Compound & Space group & Case & Functional & Remark & Result \\
\hline
AuRhGeS$_{4}$ & Imma, #74 & (100) in-plane biaxial strain of -2.25% & HSE & doubtful: two programs disagree under PBEsol & strain-induced change in total energy 11.47 meV per atom \\
rutile MgF2 & P42/mnm & -3% biaxial strain in the (001) plane & GGA-PBEsol & - & strain-induced change in total energy 13.30 meV per atom; average in-plane normal stress (+ tensile, − compressive) -6.182 GPa \\
antiperovskite Ba$_{3}$SnO & - & (001) in-plane biaxial strain of +3% & GGA-PBEsol & - & strain-induced change in total energy 13.65 meV per atom; average in-plane normal stress (+ tensile, − compressive) 2.216 GPa \\
Sr2Nb2O7 & Cmc21 & -1% uniaxial strain along [100] & r²SCAN & - & strain-induced change in total energy 1.010 meV per atom; uniaxial stress σ (positive in tension) -2.222 GPa \\
Zr$_{6}$GaP$_{2}$ & P-62m, #189 & ε$_{biax}$ = +3% in the (0001) plane, all other strains zero & PET-OMat-S (machine-learned potential) & - & strain-induced change in total energy 30.01 meV per atom; average in-plane normal stress (+ tensile, − compressive) 7.791 GPa \\
Cs$_{3}$Ag$_{2}$I & P4/mmm, #123 & +3% [100] uniaxial strain, lateral dimensions fixed & GGA-PBEsol & - & strain-induced change in total energy 1.959 meV per atom; uniaxial stress σ (positive in tension) 0.538 GPa \\
Ga$_{4}$TiO$_{8}$ & C2/m, #12 & shear strain of +4.5% between the [001] and [010] directions & GFN1-xTB (tight binding) & doubtful: it relaxed to a cell whose proportions differ from the given one's by over 8% & strain-induced change in total energy 2.686 meV per atom; tangential stress 1.507 GPa \\
Sc$_{2}$GaF$_{9}$ & P-3m1, #164 & [0001] axis strained uniaxially by -3.6% & GGA-PBEsol & - & strain-induced change in total energy 3.844 meV per atom; uniaxial stress σ (positive in tension) -2.156 GPa \\
CsRbK2Pt2Te4 & C2 & +0.5% biaxial strain in the (010) plane & PET-OMat-S (machine-learned potential) & - & strain-induced change in total energy 0.341 meV per atom; average in-plane normal stress (+ tensile, − compressive) 0.303 GPa \\
ordered Mg$_{0.25}$Hg$_{0.75}$Se & Pc, #7 & [001] axis strained uniaxially by -1% & BEEF-vdW & - & strain-induced change in total energy 0.306 meV per atom; uniaxial stress σ (positive in tension) -0.327 GPa \\
NbAs & I4$_{1}$md, #109 & shear strain of +1.5% between the [100] and [001] directions & r²SCAN & - & strain-induced change in total energy 0.970 meV per atom; tangential stress 1.176 GPa \\
Ag$_{2}$SiTe$_{3}$ & Imm2, #44 & [100] axis strained uniaxially by +1.5% & SCAN+rVV10 & - & strain-induced change in total energy 0.628 meV per atom; uniaxial stress σ (positive in tension) 0.673 GPa \\
Ba$_{3}$In$_{2}$O$_{6}$ & I4/mmm, #139 & ε$_{biax}$ = -2.4% in the (001) plane, all other strains zero & SCAN & - & strain-induced change in total energy 20.00 meV per atom; average in-plane normal stress (+ tensile, − compressive) -7.542 GPa \\
hexagonal Gd2O3 & P-3m1 & +1.5% biaxial strain in the (10-10) plane, other dimensions held & rigid-ion Morse (force field) & - & strain-induced change in total energy 4.018 meV per atom; average in-plane normal stress (+ tensile, − compressive) 2.789 GPa \\
InCrO$_{2}$ & C2/m, #12 & ε$_{biax}$ = +1.5% in the (010) plane, all other strains zero & PET-OMat-S (machine-learned potential) & - & strain-induced change in total energy 6.153 meV per atom; average in-plane normal stress (+ tensile, − compressive) 4.661 GPa \\
ordered Ta$_{0.5}$Nb$_{0.5}$As$_{0.5}$P$_{0.5}$ & Cm, #8 & shear strain of +1.5% between the [100] and [010] directions & SevenNet-0 (machine-learned potential) & - & strain-induced change in total energy 0.715 meV per atom; tangential stress 0.900 GPa \\
ordered Hf$_{0.5}$Zr$_{0.5}$PtPd$_{2}$ & P4/mmm, #123 & (110) in-plane biaxial strain of +1.6% & MACE-MPA-0 (machine-learned potential) & - & strain-induced change in total energy 8.046 meV per atom; average in-plane normal stress (+ tensile, − compressive) 4.776 GPa \\
Ga$_{2}$AlN$_{2}$P & Imm2, #44 & ε$_{biax}$ = +1% in the (010) plane, all other strains zero & PET-MAD-S 1.6 (machine-learned potential) & - & strain-induced change in total energy 2.770 meV per atom; average in-plane normal stress (+ tensile, − compressive) 3.180 GPa \\
ordered Sc$_{2}$Se$_{1.5}$Te$_{1.5}$ & R-3m, #166 & (0001) in-plane biaxial strain of +1.5% & SevenNet-0+D3(BJ) (machine-learned potential) & - & strain-induced change in total energy 2.392 meV per atom; average in-plane normal stress (+ tensile, − compressive) 0.991 GPa \\
Au3In & Pmmn & +2.25% biaxial strain in the (001) plane & r²SCAN & doubtful & strain-induced change in total energy 5.964 meV per atom \\
ordered In$_{0.2}$Ga$_{0.8}$P$_{0.6}$Sb$_{0.4}$ & Imm2, #44 & [001] axis strained uniaxially by -0.8% & r²SCAN & - & strain-induced change in total energy 0.410 meV per atom; uniaxial stress σ (positive in tension) -0.617 GPa \\
Hf3NbO8 & P-4m2 & -2.25% biaxial strain in the (001) plane & rev-vdW-DF2 & - & strain-induced change in total energy 20.78 meV per atom; average in-plane normal stress (+ tensile, − compressive) -14.15 GPa \\
Pt$_{4}$CoCuAl$_{6}$ & I4/mmm, #139 & (001) in-plane biaxial strain of +0.5% & PET-OMAD-S (machine-learned potential) & - & strain-induced change in total energy 0.234 meV per atom; average in-plane normal stress (+ tensile, − compressive) 0.577 GPa \\
ordered TiSi$_{0.5}$Ge$_{0.5}$ & Pmmm, #47 & shear strain of +4.5% between the [001] and [100] directions & PET-OMat-S (machine-learned potential) & - & strain-induced change in total energy 4.657 meV per atom; tangential stress 2.262 GPa \\
Ba3NiO4 & R-3c & +1% biaxial strain in the (0001) plane, other dimensions held & rigid-ion Morse (force field) & - & strain-induced change in total energy 1.738 meV per atom; average in-plane normal stress (+ tensile, − compressive) 1.431 GPa \\
CuNbO$_{3}$ & P2$_{1}$/c, #14 & (001) in-plane biaxial strain of -2% & MACE-MPA-0+D3(BJ) (machine-learned potential) & - & strain-induced change in total energy 6.605 meV per atom; average in-plane normal stress (+ tensile, − compressive) -4.650 GPa \\
AgZnGaSe3 & Cm & +1.5% uniaxial strain along [010] & GGA-PBEsol & - & strain-induced change in total energy 0.943 meV per atom; uniaxial stress σ (positive in tension) 0.848 GPa; electronic DOS in a window of about ±0.2 eV centered on the Fermi energy 0.036 states/eV per atom \\
RhCu$_{2}$Al$_{4}$ & Cmmm, #65 & (001) in-plane biaxial strain of -1% & r²SCAN & doubtful & strain-induced change in total energy 2.685 meV per atom \\
AgAuZnSiS$_{4}$ & I-4, #82 & ε$_{biax}$ = +2% in the (001) plane, all other strains zero & PET-OMAD-S (machine-learned potential) & - & strain-induced change in total energy 7.316 meV per atom; average in-plane normal stress (+ tensile, − compressive) 2.760 GPa \\
WPt$_{4}$ & I4/m, #87 & (110) in-plane biaxial strain of +1.2% & EAM (force field) & - & strain-induced change in total energy 2.096 meV per atom; average in-plane normal stress (+ tensile, − compressive) 1.720 GPa \\
Zr2TiWN4 & C2/m & -1% biaxial strain in the (100) plane & PET-OMat-S (machine-learned potential) & - & strain-induced change in total energy 2.704 meV per atom; average in-plane normal stress (+ tensile, − compressive) -3.950 GPa \\
stannite-type Cu$_{2}$HgSnSe$_{4}$ & - & ε$_{biax}$ = +2.4% in the (001) plane, all other strains zero & GGA-PBEsol & - & strain-induced change in total energy 10.56 meV per atom; average in-plane normal stress (+ tensile, − compressive) 2.868 GPa \\